According to DFT (PBEsol), ordered MgS$_{0.5}$Se$_{0.5}$ in P-4m2, No. 115 (remark: without LO-TO splitting) has a highest optical phonon frequency at Γ of 326 cm^-1.
At the SOGGA11 level, Al7PSb6 in I-4m2 shows a CBM effective mass of 0.23 m_0.
According to DFT (PBEsol), ZnIrF$_{6}$ in R-3, No. 148 has a frequency of the lowest Γ-point optical mode (negative values denote imaginary frequencies) of 125.0 cm^-1.
According to r2SCAN meta-GGA, Nb$_{6}$Mo$_{4}$CoRu in I4/mmm, No. 139 has an E$_{form}$ of -0.2 eV atom⁻¹.
At the PBEsol+D3 level, Ca4AsSbO in I4mm (+1.6% biaxial strain in the (100) plane) shows a volume per atom of 24 Å³/atom.
According to AM05, MgCu4Sn in F-43m has a mean density of states in a window of roughly ±0.2 eV centred on E$_{F}$ of 0.153 states/eV per atom.
According to DFT (PBEsol), LiF$_{2}$ in P-1, No. 2 has a volume per atom of 11 Å³/atom.
At the SevenNet-0 (machine-learned potential) level, ZrMo$_{2}$NbN$_{4}$ in P4/mmm, No. 123 shows a volume per atom of 11 Å³/atom.
At the r2SCAN meta-GGA level, Rb$_{2}$NaLiZn$_{2}$O$_{4}$ in Cm, No. 8 shows a frequency of the lowest Γ-point optical mode (negative values denote imaginary frequencies) of 53.20 cm^-1, an average high-frequency dielectric constant of 3.278 and an orientationally averaged refractive index in the long-wavelength limit of 1.810.
According to LDA (VWN), TaNb5S6 in P-31m (+3% biaxial strain in the (0001) plane) has a mean density of states in a window of roughly ±0.4 eV centred on E$_{F}$ of 0.648 states/eV per atom.
At the AM05 level, ordered In$_{0.75}$Ga$_{0.25}$P in R-3m, No. 166 shows a mean density of states in a window of roughly ±0.2 eV centred on E$_{F}$ of 0.527 states/eV per atom.
According to DFT (PBEsol), Sn3Ge2Si7 in Cm has a volume per atom of 24 Å³/atom.